{"compound": "interstitial H near the interface of SiO2 on Si0.75Ge0.25(001) strained to Si", "system": "1.0 Å into the amorphous SiO2 from interface 2, bonded to 1 O at charge +1, bonded to 1 Si at charge -1", "method": "HSE06", "remark": "one site in one model; its rebonding leaves an atom further out short of a bond; this method missed its lab check", "Fermi contact coupling of 29Si at the atom carrying the most spin, charge state 0 [MHz]": -255.8}